Computed values

Task: estimate the DFT-PBEsol result for L12 Au3Ni (space group Pm-3m).
Answer: direction-averaged ω_p 5.933 eV and directionally averaged resistivity–mean free path product 9.251 10⁻¹⁶ Ω m²

Q: What does rMS-RPBEl give for CaMgIn (space group No. 139)?
A: The volume is 29 Å³ per atom.

Q: What does DFT-PBEsol give for GaPO2S2 (space group No. 1)?
A: The bulk modulus B_0 is 26 GPa.

Q: What does PET-OMAD-S (machine-learned potential) give for LaPtZn (space group No. 187) (remark: doubtful: it relaxed to a cell whose proportions differ from the given one's by over 8%)?
A: The C44 is 15.37 GPa and the Poisson's ratio from the Hill-averaged bulk and shear moduli is 0.447.